Calculations on Mg on Si's site in 4H-SiC in P63mc (4H polytype, charge -1, spin 1/2, on the quasi-cubic site of Si, about Cs symmetry, nucleus: C with 4 Si at 1.87 to 1.90 Å, 5.92 Å from the atom with the most spin, mean of 2 alike) with DD-PBE0 on HSE06 geometries yield an A_iso(¹³C) of 1.96 MHz, a dipolar part of the ¹³C hyperfine interaction, (A∥ − A_iso)/2 of 2.97 MHz and a net spin within the atom's Voronoi cell of 0.025 electrons.